KHI2 (space group I4/mcm) (+1.5% biaxial strain in the (001) plane) was studied in r2SCAN+D3(BJ)-ATM, where its average ε_∞ equals 3.280, its isotropically averaged refractive index n(λ → ∞) equals 1.811 and its double refraction (n_e − n_o) equals -0.257. Cd2CsMg2P3 (space group P4mm) was studied in AK13, where its average ε_∞ equals 6.093 and its isotropically averaged refractive index n(λ → ∞) equals 2.469. CsP2RbSr2 (space group P4mm) (fixed CsRbSr2As2 cell) was studied in PBEsol (remark: doubtful), where its average ε_∞ equals 6.014 and its isotropically averaged refractive index n(λ → ∞) equals 2.452. Ba2Ga4SeS3Te4 (space group Pm) was studied in r²SCAN, where its average ε_∞ equals 5.938 and its isotropically averaged refractive index n(λ → ∞) equals 2.437.